Nd4GeTe3 [I4/mmm, no. 139]; r2SCAN; hyperbolic window width ΔE: 0.00 eV; chroma in the L*a*b* color space: 3; lightness index L*: 61; color coordinate a*: -2; CIE 1976 colour parameter b*: -1; lowest of the three principal plasma energies: 2.95 eV
AlZrNi2 [Fm-3m, no. 225]; r2SCAN; spin polarization of the current (negative for minority spin): 0.00 %; minimum directional plasma frequency: 4.57 eV; largest plasma energy ħω_p along any direction: 4.57 eV; ρλ product: 9.4 10⁻¹⁶ Ω m²; best-axis resistivity scaling figure of merit ρ0 × λ: 9.4 10⁻¹⁶ Ω m²; resistivity × electron MFP, worst axis: 9.4 10⁻¹⁶ Ω m²
orthorhombic barium metaniobate [C2221, no. 20]; Boltzmann equation in r2SCAN; off-diagonal share of the lattice thermal conductivity at room temperature from r2SCAN Boltzmann transport: 34.00 %; κL,max/κL,min (r2SCAN, 300 K): 1.29; lowest directional κL at room temperature (r2SCAN): 1.79 W/m·K; mode-averaged phonon linewidth normalized by frequency at room temperature with the r2SCAN meta-GGA: 3.7 %; Tr(κL)/3 at room temperature from DFT (r2SCAN) and the Boltzmann transport equation: 1.97 W/m·K
VTiGeC [P-3m1, no. 164]; r2SCAN, from the optical spectrum; intraband plasma energy ħω_p: 4.00 eV
lutetium tellurate (Lu2TeO6) [P42/mnm, no. 136]; r2SCAN; theoretical Kane energy EP of the lowest direct interband transition: 0.00 eV
Bi2In2Se5 [P3m1], temperature: 300, grain: 20; Boltzmann equation in r2SCAN+rVV10; Tr(κL)/3 at room temperature from DFT (r2SCAN) and the Boltzmann transport equation: 3.16 W/m·K; lowest directional κL at room temperature (r2SCAN, phonon BTE): 0.53 W/m·K; lattice thermal conductivity anisotropy ratio κ_max/κ_min at room temperature (BTE, r2SCAN): 8.52; mean relative phonon linewidth at room temperature (BTE, r2SCAN): 2.24 %; off-diagonal share of the lattice thermal conductivity at room temperature from r2SCAN Boltzmann transport: 3.21 %; mean phonon thermal conductivity κph at room temperature and 20 nm grain size calculated using r2SCAN with van der Waals corrections: 1.249 W/m·K
PtSnO4 [Cmmm]; HSE06; theoretical smallest direct band-gap energy Eg,dir: 1.49 eV; density: 9.20 g/cc; decomposition energy (negative if stable): 12 meV/atom
GaZnAgS3 [Cm, no. 8], (2 0 -1) face; r2SCAN+rVV10; γ_surf: 0.65 J/m2
Hf5Bi4 [P63/mcm]; r2SCAN+rVV10; theoretical band gap: 0.00 eV
SmIrSb [Pnma], gap: HSE06; an index that was given by hand (remark: with an index that was given by hand); two-pitch best-focus delta of the mask: 10.4 nm; layer thickness d (OD = 3, λ = 193 nm): 52 nm; dense L/S contrast of the mask: 92.9 %; film RI at 193 nm: 1.30; film extinction coefficient at 193 nm: 2.10
Co2K6O7 [P21/c, no. 14]; r2SCAN+U; K0: 39 GPa
SnRbP [P63mc, no. 186], (10-10) face; r2SCAN+rVV10; γ_surf: 0.54 J/m2
MnU [Fd-3m, no. 227]; PBEsol; net spin moment: 0.49 μB/atom
MnCu2SiS4 [Pmn21, no. 31]; HSE06; theoretical smallest direct band-gap energy Eg,dir: 2.89 eV
SnZnCu2Te2S2 [C2, no. 5]; HSE06; net spin moment: 0.00 μB/atom
Rb2SeS2 [Cmc21, no. 36]; r2SCAN+rVV10; volume: 30.2 Å³ per atom
SrAl4O7 [C2/c]; r2SCAN+rVV10; K0: 116 GPa
Ag2MgSnS4 [P-42m]; a fit to the RPA's screening (on r2SCAN's bands); inverse screening length μ: 1.22 Å⁻¹
MnMgP2O7 [C2, no. 5], (0 1 0) face; r2SCAN+U; γ_surf: 0.96 J/m2
Ag5Al3 [C2/m], (101) surface; r2SCAN; γ_surf: 0.85 J/m2
GaAu2Mg3 [P-3m1, no. 164]; r2SCAN; volume: 17.8 Å³ per atom
ordered CuIn0.5Al0.5SeS [P1, no. 1]; HSE06; highest principal lattice thermal conductivity at room temperature from the Peierls–Boltzmann equation with the HSE06 hybrid functional: 5.78 W/m·K
AuSeO3 [P-1, no. 2]; an independent-particle absorption spectrum (r2SCAN, shifted to HSE06's gap); theoretical absorption onset relative to the band gap: 0.29 eV; birefringence at 589 nm: 0.431; refractive index at a wavelength of 589 nm: 2.25
HgCu2GeTe2Se2 [C2, no. 5]; r2SCAN; theoretical band gap: 0.00 eV
SnCdAg2Te4 [I-4, no. 82]; r2SCAN; shear modulus: 13 GPa; elastic modulus: 36 GPa
Ni4NaAs3 [P4/mmm, no. 123]; r2SCAN; net spin moment: 0.00 μB/atom
Ti2Bi5O12 [C2/m, no. 12]; r2SCAN, with independent particles; film extinction coefficient at 365 nm: 0.98; film RI at 365 nm: 2.92
CuKS [Pnma, no. 62]; r2SCAN; net spin moment: 0.00 μB/atom
SrNdSi4 [I-4m2]; anisotropic Eliashberg theory in r2SCAN; anisotropic Migdal–Eliashberg critical temperature Tc (r²SCAN, SOC-corrected where applicable): 2.0 K
CaRhP [P213]; r2SCAN; root mean square Fermi velocity: 4.71 10⁵ m/s; plasma frequency for light polarized along a: 2.48 eV; b-axis plasma frequency: 2.48 eV; plasma frequency along the c axis: 2.48 eV
SnIn2Te [I-42d, no. 122], gap: own, wavelength: 365, period: 100, width: 30, height: 150; r2SCAN+rVV10, with independent particles; film RI at 365 nm: 3.32; film extinction coefficient at 365 nm: 2.21
InAsTe3 [P21/m]; r2SCAN+rVV10; density: 6.32 g/cc; decomposition energy (negative if stable): 25 meV/atom; E_coh: 2.84 eV/atom